Relaxed structures from a DFT study of these cases:
- a 2-atom Ni cluster on bare rutile TiO2(110)
- a single Ni adatom on bare rutile TiO2(110)
- a 3-atom Ni cluster on bare rutile TiO2(110)
- a 4-atom Ni cluster on bare rutile TiO2(110)
- a 5-atom Ni cluster on bare rutile TiO2(110)
- a 6-atom Ni cluster on bare rutile TiO2(110)

They can include metastable forms and reference structures, such as a clean host or a free molecule. Learned potentials proposed many of the starting structures, and made any amorphous part.

A slab (H12Ni5O78Ti36, net moment 4 μB), relaxed in r2SCAN+rVV10 with the first 54 atoms held:
131
Lattice="10.9719 0 0 3.3121 10.4601 0 0 0 28.6" pbc="T T F"
H 0.693 0.504 2
H 3.074 2.247 2
H 5.455 3.991 2
H 7.836 5.734 2
H 10.216 7.477 2
H 12.597 9.221 2
H 6.2 1.511 2.433
O 2.484 1.582 2.391
O 4.865 3.325 2.391
H 8.581 3.255 2.433
H 10.962 4.998 2.433
O 7.245 5.068 2.391
H 2.371 6.741 2.433
O 9.626 6.812 2.391
H 4.751 8.485 2.433
O 12.007 8.555 2.391
H 7.132 10.228 2.433
O 3.415 10.298 2.391
O 6.676 0.872 3.001
O 9.057 2.615 3.001
O 11.438 4.358 3.001
O 2.846 6.102 3.001
O 5.227 7.845 3.001
O 7.608 9.588 3.001
Ti 0 0 4.27
Ti 5.486 0 4.27
O 9.032 0.152 4.27
O 4.321 1.591 4.27
Ti 2.381 1.743 4.27
Ti 7.867 1.743 4.27
O 11.413 1.895 4.27
O 6.701 3.335 4.27
Ti 4.761 3.487 4.27
Ti 10.247 3.487 4.27
O 2.821 3.639 4.27
O 9.082 5.078 4.27
Ti 1.656 5.23 4.27
Ti 7.142 5.23 4.27
O 5.202 5.382 4.27
O 11.463 6.822 4.27
Ti 4.037 6.973 4.27
Ti 9.523 6.973 4.27
O 7.583 7.125 4.27
O 2.871 8.565 4.27
Ti 6.417 8.717 4.27
Ti 11.903 8.717 4.27
O 9.964 8.869 4.27
O 5.252 10.308 4.27
O 6.676 0.872 5.538
O 9.057 2.615 5.538
O 11.438 4.358 5.538
O 2.846 6.102 5.538
O 5.227 7.845 5.538
O 7.608 9.588 5.538
O 0.051 0.009 6.294
O 2.374 1.709 6.295
O 4.787 3.479 6.291
O 7.16 5.219 6.306
O 9.542 6.965 6.306
O 11.918 8.701 6.291
Ti 5.966 4.29 7.447
Ti 10.79 7.822 7.447
O 8.628 0.706 7.531
O 4.759 1.017 7.546
Ti 3.528 2.548 7.453
O 7.112 2.769 7.547
O 2.426 4.199 7.532
O 9.499 4.519 7.549
O 4.802 5.919 7.538
Ti 8.358 6.084 7.458
O 11.888 6.268 7.547
O 7.195 7.666 7.538
O 3.297 7.981 7.546
O 9.583 9.42 7.538
Ti 13.185 9.622 7.452
Ti 1.222 0.845 7.642
Ti 6.693 0.828 7.601
O 11.01 2.456 7.587
Ti 2.893 6.078 7.602
O 5.684 9.73 7.598
Ti 9.076 2.599 7.668
Ti 11.456 4.341 7.668
Ti 5.25 7.819 7.667
Ti 7.636 9.563 7.667
O 2.455 1.78 8.791
O 4.785 3.488 8.845
O 11.909 8.705 8.845
O 14.241 10.41 8.79
O 7.161 5.228 8.855
O 9.533 6.965 8.855
O 6.698 0.856 9.538
O 9.004 2.643 9.528
O 11.437 4.425 9.528
O 2.865 6.085 9.538
O 5.267 7.75 9.53
O 7.697 9.528 9.53
O 11.407 1.916 10.544
O 5.293 10.265 10.542
Ti 4.781 3.479 10.626
Ti 7.173 5.23 10.638
Ti 9.526 6.954 10.638
Ti 11.918 8.705 10.626
Ti 0.068 0.026 10.788
Ti 2.348 1.696 10.787
Ti 7.815 1.755 10.943
Ti 10.284 3.453 10.943
Ti 12.647 5.294 10.943
Ti 4.056 6.89 10.947
Ti 6.419 8.731 10.94
Ti 8.886 10.428 10.947
O 8.995 0.08 11.003
O 4.393 1.64 10.999
O 6.714 3.382 11.005
O 2.913 3.661 11.003
O 9.081 5.092 10.998
O 5.274 5.347 11.013
O 11.426 6.832 11.005
O 7.619 7.088 11.007
O 2.815 8.519 10.999
O 9.987 8.799 11.013
O 6.693 0.862 12.076
O 9.168 2.472 12.091
O 11.553 4.218 12.091
O 2.863 6.092 12.076
O 5.147 7.964 12.092
O 7.531 9.711 12.092
Ni 9.893 0.745 12.737
Ni 3.5 0.981 12.736
Ni 2.011 3.008 12.737
Ni 3.716 9.173 12.736
Ni 1.21 0.86 13.047

A slab (H12Ni5O78Ti36, net moment 4 μB), relaxed in r2SCAN+rVV10 with the first 54 atoms held:
131
Lattice="10.9719 0 0 3.3121 10.4601 0 0 0 28.6" pbc="T T F"
H 0.693 0.504 2
H 3.074 2.247 2
H 5.455 3.991 2
H 7.836 5.734 2
H 10.216 7.477 2
H 12.597 9.221 2
H 6.2 1.511 2.433
O 2.484 1.582 2.391
O 4.865 3.325 2.391
H 8.581 3.255 2.433
H 10.962 4.998 2.433
O 7.245 5.068 2.391
H 2.371 6.741 2.433
O 9.626 6.812 2.391
H 4.751 8.485 2.433
O 12.007 8.555 2.391
H 7.132 10.228 2.433
O 3.415 10.298 2.391
O 6.676 0.872 3.001
O 9.057 2.615 3.001
O 11.438 4.358 3.001
O 2.846 6.102 3.001
O 5.227 7.845 3.001
O 7.608 9.588 3.001
Ti 0 0 4.27
Ti 5.486 0 4.27
O 9.032 0.152 4.27
O 4.321 1.591 4.27
Ti 2.381 1.743 4.27
Ti 7.867 1.743 4.27
O 11.413 1.895 4.27
O 6.701 3.335 4.27
Ti 4.761 3.487 4.27
Ti 10.247 3.487 4.27
O 2.821 3.639 4.27
O 9.082 5.078 4.27
Ti 1.656 5.23 4.27
Ti 7.142 5.23 4.27
O 5.202 5.382 4.27
O 11.463 6.822 4.27
Ti 4.037 6.973 4.27
Ti 9.523 6.973 4.27
O 7.583 7.125 4.27
O 2.871 8.565 4.27
Ti 6.417 8.717 4.27
Ti 11.903 8.717 4.27
O 9.964 8.869 4.27
O 5.252 10.308 4.27
O 6.676 0.872 5.538
O 9.057 2.615 5.538
O 11.438 4.358 5.538
O 2.846 6.102 5.538
O 5.227 7.845 5.538
O 7.608 9.588 5.538
O 2.401 1.7 6.299
O 4.79 3.457 6.285
O 7.174 5.2 6.299
O 9.553 6.944 6.299
O 11.938 8.69 6.291
O 3.366 10.447 6.297
Ti 5.946 4.288 7.449
Ti 8.379 6.037 7.45
Ti 10.798 7.809 7.432
O 8.638 0.7 7.509
O 11.014 2.446 7.549
Ti 3.56 2.523 7.485
O 2.429 4.193 7.516
O 4.811 5.917 7.51
O 7.203 7.659 7.506
O 9.583 9.406 7.491
Ti 13.204 9.604 7.475
Ti 1.247 0.812 7.622
Ti 6.718 0.834 7.619
O 4.761 1.006 7.586
O 7.127 2.753 7.584
Ti 11.49 4.301 7.647
O 9.508 4.504 7.571
Ti 2.888 6.069 7.622
O 11.891 6.248 7.568
O 3.302 7.98 7.575
Ti 7.666 9.517 7.587
O 5.701 9.723 7.595
Ti 9.094 2.573 7.674
Ti 5.266 7.799 7.68
O 2.39 1.807 8.799
O 4.788 3.518 8.813
O 7.166 5.243 8.841
O 11.881 8.712 8.83
O 14.243 10.446 8.81
O 9.531 6.967 8.85
O 6.78 0.751 9.532
O 11.463 4.334 9.539
O 2.893 6.046 9.532
O 5.297 7.721 9.525
O 7.74 9.448 9.51
O 9.09 2.577 9.555
O 5.293 10.234 10.415
O 4.441 1.577 10.643
Ti 4.826 3.508 10.639
Ti 7.189 5.215 10.623
Ti 9.533 6.94 10.63
Ti 11.91 8.694 10.611
Ti 2.464 1.616 10.772
Ti 3.382 10.318 10.826
Ti 8.863 10.341 10.788
O 11.441 1.796 10.927
O 6.772 3.373 10.903
O 2.927 3.63 10.931
O 2.795 8.461 10.876
Ti 6.395 8.694 10.934
O 9.044 0.037 11.017
Ti 7.909 1.684 11.023
Ti 10.255 3.443 10.965
O 9.106 5.086 10.988
Ti 12.603 5.2 10.956
O 5.303 5.351 11.016
Ti 4.001 6.844 10.955
O 11.436 6.803 10.969
O 7.637 7.081 11.027
O 9.994 8.784 11.057
O 7.478 9.77 12.05
O 6.567 0.973 12.083
O 9.151 2.52 12.101
O 11.576 4.169 12.099
O 2.86 6.037 12.076
O 5.14 7.919 12.103
Ni 4.82 1.777 12.569
Ni 2.683 2.913 12.744
Ni 0.635 1.382 12.848
Ni 4.376 9.496 12.802
Ni 2.829 0.52 12.889

A slab (H12Ni5O78Ti36, net moment 4 μB), relaxed in r2SCAN+rVV10 with the first 54 atoms held:
131
Lattice="10.9719 0 0 3.3121 10.4601 0 0 0 28.6" pbc="T T F"
H 0.693 0.504 2
H 3.074 2.247 2
H 5.455 3.991 2
H 7.836 5.734 2
H 10.216 7.477 2
H 12.597 9.221 2
H 6.2 1.511 2.433
O 2.484 1.582 2.391
O 4.865 3.325 2.391
H 8.581 3.255 2.433
H 10.962 4.998 2.433
O 7.245 5.068 2.391
H 2.371 6.741 2.433
O 9.626 6.812 2.391
H 4.751 8.485 2.433
O 12.007 8.555 2.391
H 7.132 10.228 2.433
O 3.415 10.298 2.391
O 6.676 0.872 3.001
O 9.057 2.615 3.001
O 11.438 4.358 3.001
O 2.846 6.102 3.001
O 5.227 7.845 3.001
O 7.608 9.588 3.001
Ti 0 0 4.27
Ti 5.486 0 4.27
O 9.032 0.152 4.27
O 4.321 1.591 4.27
Ti 2.381 1.743 4.27
Ti 7.867 1.743 4.27
O 11.413 1.895 4.27
O 6.701 3.335 4.27
Ti 4.761 3.487 4.27
Ti 10.247 3.487 4.27
O 2.821 3.639 4.27
O 9.082 5.078 4.27
Ti 1.656 5.23 4.27
Ti 7.142 5.23 4.27
O 5.202 5.382 4.27
O 11.463 6.822 4.27
Ti 4.037 6.973 4.27
Ti 9.523 6.973 4.27
O 7.583 7.125 4.27
O 2.871 8.565 4.27
Ti 6.417 8.717 4.27
Ti 11.903 8.717 4.27
O 9.964 8.869 4.27
O 5.252 10.308 4.27
O 6.676 0.872 5.538
O 9.057 2.615 5.538
O 11.438 4.358 5.538
O 2.846 6.102 5.538
O 5.227 7.845 5.538
O 7.608 9.588 5.538
O 2.411 1.714 6.287
O 4.817 3.476 6.292
O 7.152 5.186 6.293
O 9.557 6.946 6.288
O 11.938 8.693 6.304
O 3.339 10.431 6.304
Ti 1.261 0.854 7.432
Ti 10.724 7.786 7.432
O 8.652 0.682 7.524
O 11.034 2.435 7.512
Ti 3.672 2.638 7.459
O 2.426 4.188 7.513
Ti 8.295 6.025 7.461
O 7.189 7.676 7.513
O 9.573 9.401 7.511
Ti 13.145 9.535 7.465
O 4.749 1.003 7.58
O 7.141 2.745 7.606
Ti 6.011 4.295 7.626
Ti 11.457 4.329 7.61
O 9.524 4.499 7.58
O 4.805 5.935 7.558
O 11.885 6.248 7.577
O 3.297 7.993 7.572
Ti 7.641 9.571 7.61
O 5.682 9.74 7.577
Ti 6.726 0.815 7.672
Ti 9.109 2.561 7.675
Ti 2.889 6.056 7.666
Ti 5.27 7.797 7.667
O 2.349 1.75 8.82
O 4.719 3.473 8.791
O 7.182 5.277 8.792
O 9.539 7.016 8.82
O 11.926 8.716 8.856
O 3.319 10.448 8.856
O 6.76 0.739 9.533
O 9.171 2.503 9.533
O 11.511 4.284 9.532
O 7.668 9.504 9.532
O 2.871 6.076 9.551
O 5.256 7.822 9.551
O 6.764 3.261 10.468
Ti 2.397 1.689 10.596
Ti 9.579 6.95 10.595
Ti 11.945 8.708 10.639
Ti 3.319 10.426 10.639
O 4.254 1.473 10.795
Ti 4.858 3.367 10.786
Ti 7.242 5.107 10.79
O 9.226 5.114 10.791
O 5.255 5.321 10.848
Ti 7.874 1.737 10.944
Ti 10.351 3.447 10.948
Ti 12.619 5.224 10.934
Ti 6.431 8.726 10.936
Ti 8.809 10.352 10.945
O 9.079 0.099 11.042
O 11.432 1.792 11.037
O 2.817 3.523 11.017
O 11.499 6.843 10.96
Ti 4.085 6.912 11
O 7.705 7.101 11.02
O 2.886 8.556 11.01
O 10.066 8.827 11.037
O 5.231 10.287 10.96
O 6.553 1.042 12.095
O 8.941 2.792 12.095
O 11.472 4.33 12.07
O 2.943 5.923 12.115
O 5.377 7.705 12.115
O 7.634 9.553 12.07
Ni 5.362 2.402 12.847
Ni 3.511 3.989 12.813
Ni 5.719 4.682 12.763
Ni 7.047 6.578 12.813
Ni 7.998 4.33 12.852

A slab (H12Ni5O78Ti36), relaxed in r2SCAN+rVV10 with the first 54 atoms held:
131
Lattice="10.9719 0 0 3.3121 10.4601 0 0 0 28.6" pbc="T T F"
H 0.693 0.504 2
H 3.074 2.247 2
H 5.455 3.991 2
H 7.836 5.734 2
H 10.216 7.477 2
H 12.597 9.221 2
H 6.2 1.511 2.433
O 2.484 1.582 2.391
O 4.865 3.325 2.391
H 8.581 3.255 2.433
H 10.962 4.998 2.433
O 7.245 5.068 2.391
H 2.371 6.741 2.433
O 9.626 6.812 2.391
H 4.751 8.485 2.433
O 12.007 8.555 2.391
H 7.132 10.228 2.433
O 3.415 10.298 2.391
O 6.676 0.872 3.001
O 9.057 2.615 3.001
O 11.438 4.358 3.001
O 2.846 6.102 3.001
O 5.227 7.845 3.001
O 7.608 9.588 3.001
Ti 0 0 4.27
Ti 5.486 0 4.27
O 9.032 0.152 4.27
O 4.321 1.591 4.27
Ti 2.381 1.743 4.27
Ti 7.867 1.743 4.27
O 11.413 1.895 4.27
O 6.701 3.335 4.27
Ti 4.761 3.487 4.27
Ti 10.247 3.487 4.27
O 2.821 3.639 4.27
O 9.082 5.078 4.27
Ti 1.656 5.23 4.27
Ti 7.142 5.23 4.27
O 5.202 5.382 4.27
O 11.463 6.822 4.27
Ti 4.037 6.973 4.27
Ti 9.523 6.973 4.27
O 7.583 7.125 4.27
O 2.871 8.565 4.27
Ti 6.417 8.717 4.27
Ti 11.903 8.717 4.27
O 9.964 8.869 4.27
O 5.252 10.308 4.27
O 6.676 0.872 5.538
O 9.057 2.615 5.538
O 11.438 4.358 5.538
O 2.846 6.102 5.538
O 5.227 7.845 5.538
O 7.608 9.588 5.538
O 2.409 1.737 6.29
O 4.802 3.492 6.29
O 7.165 5.217 6.313
O 9.522 6.947 6.291
O 11.915 8.701 6.291
O 3.332 10.45 6.293
Ti 1.252 0.854 7.429
Ti 13.103 9.542 7.43
O 8.643 0.693 7.522
O 11.024 2.438 7.523
Ti 3.663 2.663 7.45
O 2.434 4.197 7.534
Ti 10.659 7.779 7.451
O 3.29 8.004 7.534
O 9.559 9.415 7.536
O 5.672 9.75 7.535
O 4.755 1.027 7.55
Ti 9.098 2.578 7.58
O 7.135 2.75 7.582
Ti 6.039 4.357 7.593
O 9.52 4.495 7.583
O 4.795 5.946 7.566
Ti 8.313 6.042 7.595
O 11.88 6.245 7.55
O 7.18 7.691 7.566
Ti 5.259 7.804 7.582
Ti 6.697 0.846 7.659
Ti 11.463 4.34 7.659
Ti 2.85 6.093 7.659
Ti 7.627 9.593 7.658
O 2.377 1.724 8.821
O 4.75 3.46 8.824
O 7.159 5.221 8.829
O 9.566 6.986 8.824
O 11.936 8.725 8.821
O 3.327 10.453 8.848
O 6.714 0.779 9.541
O 9.124 2.534 9.505
O 11.526 4.305 9.542
O 2.795 6.129 9.541
O 5.198 7.897 9.503
O 7.609 9.653 9.541
Ti 2.371 1.715 10.595
Ti 11.945 8.725 10.595
Ti 3.329 10.45 10.623
O 6.715 3.301 10.743
Ti 4.712 3.427 10.73
O 9.121 5.062 10.743
O 5.198 5.374 10.747
Ti 9.606 7.011 10.731
O 7.602 7.135 10.746
O 4.24 1.545 10.943
Ti 7.932 1.714 10.883
Ti 10.259 3.419 10.883
O 11.542 6.892 10.944
Ti 4.052 7.012 10.884
Ti 6.38 8.717 10.88
O 9.089 0.113 11.002
O 11.443 1.838 11.002
O 2.777 3.544 10.952
Ti 1.67 5.216 11.005
Ti 7.159 5.218 10.994
O 2.875 8.599 10.993
O 10.078 8.891 10.951
O 5.23 10.323 10.992
Ti 8.811 10.446 11.006
O 9.041 2.646 12.023
O 5.273 7.793 12.022
O 6.572 1.076 12.102
O 11.284 4.527 12.102
O 3.033 5.912 12.102
O 7.743 9.36 12.102
Ni 6.258 3.021 12.635
Ni 4.793 5.022 12.637
Ni 9.525 5.414 12.635
Ni 8.06 7.415 12.637
Ni 7.159 5.218 13.157

A slab (H12Ni5O78Ti36, net moment 0.6 μB), relaxed in r2SCAN+rVV10 with the first 54 atoms held:
131
Lattice="10.9719 0 0 3.3121 10.4601 0 0 0 28.6" pbc="T T F"
H 0.693 0.504 2
H 3.074 2.247 2
H 5.455 3.991 2
H 7.836 5.734 2
H 10.216 7.477 2
H 12.597 9.221 2
H 6.2 1.511 2.433
O 2.484 1.582 2.391
O 4.865 3.325 2.391
H 8.581 3.255 2.433
H 10.962 4.998 2.433
O 7.245 5.068 2.391
H 2.371 6.741 2.433
O 9.626 6.812 2.391
H 4.751 8.485 2.433
O 12.007 8.555 2.391
H 7.132 10.228 2.433
O 3.415 10.298 2.391
O 6.676 0.872 3.001
O 9.057 2.615 3.001
O 11.438 4.358 3.001
O 2.846 6.102 3.001
O 5.227 7.845 3.001
O 7.608 9.588 3.001
Ti 0 0 4.27
Ti 5.486 0 4.27
O 9.032 0.152 4.27
O 4.321 1.591 4.27
Ti 2.381 1.743 4.27
Ti 7.867 1.743 4.27
O 11.413 1.895 4.27
O 6.701 3.335 4.27
Ti 4.761 3.487 4.27
Ti 10.247 3.487 4.27
O 2.821 3.639 4.27
O 9.082 5.078 4.27
Ti 1.656 5.23 4.27
Ti 7.142 5.23 4.27
O 5.202 5.382 4.27
O 11.463 6.822 4.27
Ti 4.037 6.973 4.27
Ti 9.523 6.973 4.27
O 7.583 7.125 4.27
O 2.871 8.565 4.27
Ti 6.417 8.717 4.27
Ti 11.903 8.717 4.27
O 9.964 8.869 4.27
O 5.252 10.308 4.27
O 6.676 0.872 5.538
O 9.057 2.615 5.538
O 11.438 4.358 5.538
O 2.846 6.102 5.538
O 5.227 7.845 5.538
O 7.608 9.588 5.538
O 2.402 1.732 6.291
O 4.789 3.481 6.304
O 7.165 5.221 6.309
O 9.546 6.964 6.306
O 11.928 8.709 6.306
O 3.312 10.434 6.293
Ti 1.162 0.828 7.44
Ti 3.574 2.596 7.436
Ti 8.377 6.113 7.447
O 7.117 2.777 7.548
O 2.432 4.181 7.539
Ti 5.976 4.355 7.465
O 4.814 5.921 7.536
O 7.198 7.672 7.548
Ti 10.776 7.868 7.498
O 8.633 0.706 7.569
Ti 6.685 0.862 7.586
O 4.739 1.031 7.551
O 11.015 2.443 7.551
Ti 9.069 2.612 7.642
Ti 11.449 4.345 7.642
O 9.506 4.52 7.56
Ti 2.859 6.087 7.593
O 11.886 6.247 7.566
Ti 5.247 7.831 7.645
O 3.298 7.991 7.582
O 9.564 9.42 7.552
Ti 7.619 9.576 7.642
Ti 13.095 9.567 7.564
O 5.675 9.738 7.564
O 0.04 0.008 8.798
O 2.421 1.758 8.819
O 11.886 8.69 8.833
O 4.784 3.488 8.861
O 7.152 5.221 8.87
O 9.519 6.955 8.862
O 6.66 0.895 9.525
O 9.03 2.663 9.547
O 2.89 6.046 9.528
O 5.29 7.771 9.547
O 11.45 4.333 9.552
O 7.618 9.572 9.553
Ti 2.441 1.761 10.592
Ti 4.782 3.483 10.64
Ti 7.156 5.22 10.65
Ti 9.513 6.941 10.645
Ti 0.124 0.073 10.668
O 9.108 0.183 10.746
O 2.941 8.597 10.745
Ti 7.771 1.736 10.835
Ti 11.976 8.749 10.772
O 11.53 1.913 10.89
Ti 4.02 6.862 10.853
O 5.328 10.382 10.876
O 4.349 1.637 10.994
O 6.693 3.349 11.035
Ti 10.217 3.452 11.018
O 2.895 3.619 11
O 9.034 5.06 11.033
Ti 12.582 5.13 10.958
O 5.236 5.34 11.042
O 11.385 6.756 10.979
O 7.575 7.055 11.039
Ti 6.398 8.666 11.013
O 9.9 8.781 10.988
Ti 8.713 10.413 10.961
O 6.788 0.71 12.074
O 9.18 2.365 12.108
O 11.439 4.311 12.095
O 2.747 6.217 12.077
O 5.048 8.01 12.106
O 7.582 9.578 12.095
Ni 9.48 0.506 12.668
Ni 12.222 7.436 12.674
Ni 3.371 8.907 12.652
Ni 10.8 9.376 12.683
Ni 12.554 9.149 14.149

A slab (H12Ni5O78Ti36, net moment 3.9 μB), relaxed in r2SCAN+rVV10 with the first 54 atoms held:
131
Lattice="10.9719 0 0 3.3121 10.4601 0 0 0 28.6" pbc="T T F"
H 0.693 0.504 2
H 3.074 2.247 2
H 5.455 3.991 2
H 7.836 5.734 2
H 10.216 7.477 2
H 12.597 9.221 2
H 6.2 1.511 2.433
O 2.484 1.582 2.391
O 4.865 3.325 2.391
H 8.581 3.255 2.433
H 10.962 4.998 2.433
O 7.245 5.068 2.391
H 2.371 6.741 2.433
O 9.626 6.812 2.391
H 4.751 8.485 2.433
O 12.007 8.555 2.391
H 7.132 10.228 2.433
O 3.415 10.298 2.391
O 6.676 0.872 3.001
O 9.057 2.615 3.001
O 11.438 4.358 3.001
O 2.846 6.102 3.001
O 5.227 7.845 3.001
O 7.608 9.588 3.001
Ti 0 0 4.27
Ti 5.486 0 4.27
O 9.032 0.152 4.27
O 4.321 1.591 4.27
Ti 2.381 1.743 4.27
Ti 7.867 1.743 4.27
O 11.413 1.895 4.27
O 6.701 3.335 4.27
Ti 4.761 3.487 4.27
Ti 10.247 3.487 4.27
O 2.821 3.639 4.27
O 9.082 5.078 4.27
Ti 1.656 5.23 4.27
Ti 7.142 5.23 4.27
O 5.202 5.382 4.27
O 11.463 6.822 4.27
Ti 4.037 6.973 4.27
Ti 9.523 6.973 4.27
O 7.583 7.125 4.27
O 2.871 8.565 4.27
Ti 6.417 8.717 4.27
Ti 11.903 8.717 4.27
O 9.964 8.869 4.27
O 5.252 10.308 4.27
O 6.676 0.872 5.538
O 9.057 2.615 5.538
O 11.438 4.358 5.538
O 2.846 6.102 5.538
O 5.227 7.845 5.538
O 7.608 9.588 5.538
O 2.393 1.728 6.299
O 4.778 3.475 6.304
O 7.152 5.213 6.299
O 9.545 6.963 6.284
O 11.948 8.723 6.29
O 3.326 10.442 6.308
Ti 3.561 2.571 7.44
Ti 8.391 6.091 7.426
Ti 1.164 0.799 7.507
O 7.118 2.776 7.543
O 2.426 4.181 7.539
Ti 5.981 4.321 7.462
O 9.502 4.515 7.542
O 4.813 5.924 7.533
O 7.193 7.67 7.531
Ti 10.804 7.875 7.455
O 9.569 9.425 7.545
O 8.632 0.712 7.57
O 4.738 1.025 7.551
O 11.016 2.453 7.552
Ti 9.092 2.591 7.619
Ti 11.465 4.348 7.647
O 11.893 6.251 7.558
Ti 5.262 7.812 7.618
O 3.304 7.988 7.584
Ti 7.632 9.572 7.647
Ti 13.137 9.571 7.605
O 5.683 9.734 7.564
Ti 6.691 0.857 7.663
Ti 2.873 6.08 7.663
O 0.044 0.013 8.835
O 2.42 1.756 8.843
O 9.505 6.946 8.805
O 11.894 8.694 8.795
O 4.78 3.485 8.859
O 7.147 5.217 8.85
O 6.651 0.91 9.539
O 9.047 2.648 9.52
O 11.462 4.359 9.534
O 2.903 6.028 9.54
O 5.285 7.786 9.522
O 7.644 9.575 9.534
Ti 2.413 1.745 10.636
Ti 4.779 3.477 10.643
Ti 7.148 5.213 10.633
Ti 9.498 6.933 10.586
O 2.844 8.51 10.747
Ti 11.807 8.623 10.737
O 8.995 0.112 10.75
Ti 14.247 10.41 10.832
Ti 7.928 1.815 10.886
O 11.523 1.948 10.929
Ti 10.326 3.558 10.948
O 11.365 6.76 10.863
Ti 4.146 6.979 10.886
Ti 6.532 8.739 10.948
O 9.899 8.762 10.871
O 5.358 10.366 10.924
Ti 5.533 0.03 11.009
O 4.364 1.642 11.017
O 6.7 3.356 11.025
O 2.906 3.633 11.023
O 9.035 5.071 10.982
Ti 1.722 5.236 11.01
O 5.245 5.343 11.031
O 7.585 7.051 10.989
O 6.868 0.707 12.102
O 9.205 2.479 12.079
O 11.47 4.378 12.082
O 2.768 6.305 12.103
O 5.163 7.998 12.08
O 7.656 9.586 12.082
Ni 13.309 8.184 12.641
Ni 11.842 10.187 12.643
Ni 10.741 1.303 12.7
Ni 4.508 9.816 12.699
Ni 13.676 9.99 14.084

A slab (H12Ni5O78Ti36), relaxed in PBEsol with the first 54 atoms held:
131
Lattice="10.9719 0 0 3.3121 10.4601 0 0 0 28.6" pbc="T T F"
H 0.693 0.504 2
H 3.074 2.247 2
H 5.455 3.991 2
H 7.836 5.734 2
H 10.216 7.477 2
H 12.597 9.221 2
H 6.2 1.511 2.433
O 2.484 1.582 2.391
O 4.865 3.325 2.391
H 8.581 3.255 2.433
H 10.962 4.998 2.433
O 7.245 5.068 2.391
H 2.371 6.741 2.433
O 9.626 6.812 2.391
H 4.751 8.485 2.433
O 12.007 8.555 2.391
H 7.132 10.228 2.433
O 3.415 10.298 2.391
O 6.676 0.872 3.001
O 9.057 2.615 3.001
O 11.438 4.358 3.001
O 2.846 6.102 3.001
O 5.227 7.845 3.001
O 7.608 9.588 3.001
Ti 0 0 4.27
Ti 5.486 0 4.27
O 9.032 0.152 4.27
O 4.321 1.591 4.27
Ti 2.381 1.743 4.27
Ti 7.867 1.743 4.27
O 11.413 1.895 4.27
O 6.701 3.335 4.27
Ti 4.761 3.487 4.27
Ti 10.247 3.487 4.27
O 2.821 3.639 4.27
O 9.082 5.078 4.27
Ti 1.656 5.23 4.27
Ti 7.142 5.23 4.27
O 5.202 5.382 4.27
O 11.463 6.822 4.27
Ti 4.037 6.973 4.27
Ti 9.523 6.973 4.27
O 7.583 7.125 4.27
O 2.871 8.565 4.27
Ti 6.417 8.717 4.27
Ti 11.903 8.717 4.27
O 9.964 8.869 4.27
O 5.252 10.308 4.27
O 6.676 0.872 5.538
O 9.057 2.615 5.538
O 11.438 4.358 5.538
O 2.846 6.102 5.538
O 5.227 7.845 5.538
O 7.608 9.588 5.538
O 2.411 1.738 6.294
O 4.806 3.492 6.292
O 7.167 5.215 6.315
O 9.523 6.945 6.293
O 11.917 8.699 6.295
O 3.333 10.45 6.299
Ti 1.266 0.838 7.431
Ti 3.679 2.645 7.449
Ti 10.673 7.762 7.449
Ti 13.118 9.525 7.431
O 8.643 0.694 7.525
O 4.758 1.027 7.548
O 11.024 2.439 7.525
O 2.436 4.197 7.536
O 11.881 6.243 7.548
O 3.293 8.003 7.535
O 9.559 9.414 7.537
O 5.673 9.747 7.534
Ti 9.109 2.563 7.589
O 7.135 2.747 7.586
Ti 6.052 4.342 7.589
O 9.524 4.495 7.586
O 4.794 5.943 7.57
Ti 8.329 6.024 7.591
O 7.184 7.692 7.57
Ti 5.27 7.792 7.59
Ti 6.709 0.832 7.663
Ti 11.475 4.325 7.663
Ti 2.859 6.08 7.663
Ti 7.637 9.581 7.663
O 2.375 1.724 8.823
O 4.747 3.459 8.825
O 7.16 5.221 8.826
O 9.569 6.99 8.826
O 11.939 8.727 8.823
O 3.328 10.454 8.853
O 6.72 0.765 9.545
O 9.127 2.532 9.509
O 11.539 4.294 9.545
O 2.791 6.131 9.542
O 5.204 7.891 9.506
O 7.609 9.659 9.542
Ti 2.37 1.712 10.596
Ti 11.95 8.726 10.596
Ti 3.331 10.449 10.627
O 6.72 3.303 10.713
Ti 4.705 3.421 10.723
O 9.119 5.061 10.713
O 5.205 5.374 10.717
Ti 9.616 7.017 10.724
O 7.602 7.129 10.717
O 4.239 1.544 10.947
Ti 7.937 1.712 10.893
Ti 10.265 3.417 10.893
O 11.545 6.894 10.948
Ti 4.054 7.015 10.892
Ti 6.382 8.72 10.89
O 9.092 0.112 11.012
O 11.445 1.836 11.012
O 2.779 3.54 10.957
Ti 1.673 5.216 10.997
Ti 7.162 5.216 10.965
O 2.878 8.598 11.002
O 10.083 8.889 10.957
O 5.231 10.322 11.002
Ti 8.815 10.447 10.998
O 9.048 2.639 12.029
O 5.271 7.798 12.027
O 6.554 1.097 12.099
O 11.271 4.552 12.099
O 3.05 5.885 12.098
O 7.765 9.337 12.098
Ni 6.297 3.038 12.569
Ni 4.822 5.051 12.572
Ni 9.5 5.383 12.569
Ni 8.025 7.397 12.572
Ni 7.161 5.217 13.148
